DFT results

thermal ALD of NiSi on Ni/Si-terminated NiSi(111) from Ni(CO)4, then Si2H6, doses: 10 Pa for 2 s then 100 Pa for 10 s, with 5 s purges; a mean-field microkinetic model on r2SCAN+rVV10//rev-vdW-DF2 (worse than guessing on published processes) (remark: this model missed its lab check; growth from the precursor alone may be false; the model has no sink for the precursor's carbon, so any that stays limits growth; no growth of NiSi, with solid SiC favoured; that may be false, as this functional puts deposition too far uphill); net Ni growth per cycle (200 °C): 0.14 atoms/nm²; net Si growth per cycle (200 °C): 0.28 atoms/nm²
thermal ALD of Ni2Si on Ni-terminated δ-Ni2Si(100) (axes b < a < c) from NiCp(NO), then Si3H8, doses: 10 Pa for 2 s then 100 Pa for 10 s, with 5 s purges; a mean-field microkinetic model on r2SCAN+rVV10//rev-vdW-DF2 (worse than guessing on published processes) (remark: this model missed its lab check; the precursor already loosens a ligand as it lands; the model has no sink for the precursor's carbon, so any that stays limits growth; saturation is unsure, as dense layers rebuild the surface; self-limited growth, off the film's composition, with solid SiC favoured); net Ni growth per cycle (200 °C): 6.7 atoms/nm²; net Si growth per cycle (200 °C): 13 atoms/nm²; net Ni growth per cycle (300 °C): 5.2 atoms/nm²; net Si growth per cycle (300 °C): 10 atoms/nm²